First-principles data

When ScIr2NiB (space group P4/mmm) is calculated with HSE06 hybrid DFT, the formation energy per atom is -0.78 eV atom⁻¹.

We ran SOGGA on ZrSnCl₆ (space group R-3) (-0.8% axial strain in the [0001] direction) and found that its cell volume per atom is 26.9 A^3/atom.

When TaNbPt2Pd8 (space group C2/m) (+1.5% uniaxial strain along [100]) is calculated with HSEsol+SOC, the N(E) within ~0.4 eV of EF is 0.422 states/eV per atom.

We ran DFT (PBEsol) on GaZnBa (space group C2/m) and found that its calculated band gap is 0.00 eV.

When CuBa₂O₃ (space group Immm) ((001)-plane biaxial strain: +1.5%) is calculated with DFT (PBEsol), the cell volume per atom is 16.9 A^3/atom.

When LaCuSi (space group P-6m2) is calculated with r2SCAN meta-GGA, the mass per unit volume is 5.956 g cm⁻³, the nearest-neighbor distance averaged over all atoms is 2.678 angstrom, the unit-cell edge length a is 4.172 angstrom, the length of lattice vector c is 4.264 angstrom and the average Cu-site bond length (3 nearest neighbors) is 2.409 angstrom.

We ran MACE-MPA-0 (machine-learned potential) on CdZnSSe (space group P3m1) and found that its cell volume per atom is 25.0 A^3/atom.

We ran DFT (PBEsol) on In₂Na₆As₃P (space group Cm) (remark: without LO-TO splitting) and found that its top zone-centre optical mode is 263 cm⁻¹.

When Cd₄S₂SeTe (space group C2/m) is calculated with r2SCAN meta-GGA, the N(E) within ~0.2 eV of EF is 0.116 states/eV per atom.

When Ge₃C (space group C2/m) is calculated with DFT (PBEsol), the lowest q = 0 optical phonon frequency ν_opt (minus sign if imaginary) is 55.01 cm⁻¹.

We ran DFT (PBEsol) on SnPbSr₂O₆ (space group P2₁/c) and found that its transverse acoustic velocity vT in polycrystalline form is 2.994 km/s and its elastic Debye temperature θD is 413.2 K.

When ZnLiKTe₂ (space group I-4m2) is calculated with PBE0, the calculated lowest direct bandgap is 3.077 eV.

When titanium disulphide (TiS₂) (space group P4₂/mnm) is calculated with LDA+U, the N(E) within ~0.2 eV of EF is 0.071 states/eV per atom.

We ran TM on BiCs₂SbN₂ (space group Cm) and found that its N(E) within ~0.4 eV of EF is 0.597 states/eV per atom.

When K₃CsH₄ (space group I4/mmm) is calculated with HSE06 hybrid DFT, the calculated band gap is 3.51 eV.

When IrRu₅Cr₂ (space group I4/mmm) is calculated with r2SCAN meta-GGA (remark: not the ground state; doubtful: the cell and its end members may not have kept one structure), the ΔE_mix vs. Pm-3m CrIr₃ and Pm-3m CrRu₃ is -1.576 meV per atom.

When ZrHf₂Pb₃O₉ (space group P3m1) is calculated with MACE-MPA-0 (machine-learned potential), the formation energy per atom is -2.69 eV atom⁻¹.

When Au₄O₃ (space group I4₁/amd) is calculated with HSE06 hybrid DFT, the N(E) within ~0.4 eV of EF is 0.225 states/eV per atom.

We ran SevenNet-l3i5 (machine-learned potential) on ZnAgSrBa (space group R3m) and found that its Hill shear modulus is 6.00 GPa, its E_Hill is 16.03 GPa, its second-order elastic constant C11 is 53.62 GPa, its second-order elastic constant C12 is 27.50 GPa, its second-order elastic constant C13 is 8.15 GPa and its second-order elastic constant C33 is 10.03 GPa.

We ran r2SCAN+SOC on IrNiRu₂Sr₂As₄ (space group C222) ((010)-plane biaxial strain: -1.2%) and found that its calculated band gap is 0.00 eV.

We ran rVV10 on Zr3TiSe2Te6 (space group P2/m) (remark: without LO-TO splitting) and found that its top zone-centre optical mode is 227 cm⁻¹.

When BiIn₂AgS₂ (space group I-4m2) is calculated with PBEsol+D3(BJ), the N(E) within ~0.2 eV of EF is 0.144 states/eV per atom.

We ran LAK on InMgLi₂ (space group Fm-3m) and found that its formation energy per atom is -0.27 eV atom⁻¹.

We ran r2SCAN+D3(BJ) on Br3F (space group Cmc21) and found that its hole effective mass (harmonic mean over directions) is 2.365 mₑ.